## BiIn2GaO5 (No. 187)
DFT (r2SCAN) results
magnetization M: 0.00 μ_B/atom

## NbO2 (No. 14)
DFT (r2SCAN) results
magnetization M: 0.00 μ_B/atom

## LaInO3 (P63cm)
hybrid DFT (HSE06) results
magnetization M: 0.00 μ_B/atom

## Nb3W (Cmmm)
DFT (r2SCAN) results
magnetization M: 0.00 μ_B/atom

## Ca4TlPb3 (No. 229)
DFT (PBEsol) results
magnetization M: 0.00 μ_B/atom

## H2O (Cmc21)
optB86b-vdW results
magnetization M: 0.00 μ_B/atom

## Cs2CuNbTe4 (No. 57)
DFT (r2SCAN) results
magnetization M: 0.00 μ_B/atom

## Na5LiB6O12 (No. 5)
DFT (r2SCAN) results
magnetization M: 0.00 μ_B/atom

## CoNi2 (No. 63)
DFT (r2SCAN) results
magnetization M: 1.10 μ_B/atom

## Ti3O4F4 (No. 21)
r2SCAN+U results
magnetization M: 0.00 μ_B/atom

## CsYHf2O6 (No. 10)
r2SCAN0 results
magnetization M: 0.00 μ_B/atom

## Sc6CrS8 (No. 139)
r2SCAN+rVV10 results
remark: the magnetic order is undecided
magnetization M: 0.26 μ_B/atom

## Cs2Ni2Mo3O12 (No. 198)
r2SCAN+U results
remark: the magnetic order is undecided
magnetization M: 0.00 μ_B/atom

## Mg2W3O8 (No. 186)
r2SCAN+U results
magnetization M: 0.00 μ_B/atom

## Ca5Bi2O5 (P4/mmm)
rev-vdW-DF2 results
magnetization M: 0.00 μ_B/atom

## SrTa3Ir2PtCuSn4 (No. 160)
DFT (r2SCAN) results
magnetization M: 0.00 μ_B/atom